Simulation summary

Task: estimate the r2SCAN result for a C substitutional on In in hexagonal indium(III) nitride (charge +1, C relaxed off the site).
Answer: interatomic distance between C and the closest of the nitrogen atoms neighboring it or its unrelaxed position 1.40 Å, longitudinal spring constant between carbon and its nearest nitrogen atom among the neighbors of its relaxed and initial positions 13.6 eV/Å², carbon–nitrogen separation (2nd–3rd closest N atoms neighbouring C or its initial position) 1.42 Å, C–N stretching force constant for the 2nd to 3rd nearest N atoms among the neighbors of C and of its initial site 11.2 eV/Å², carbon–nitrogen separation for the 4th closest N in the combined coordination environment of C and its unrelaxed site 3.01 Å and radial force constant for the 4th shortest C–N contact (counting N atoms neighbouring C or its unrelaxed site) -0.6 eV/Å²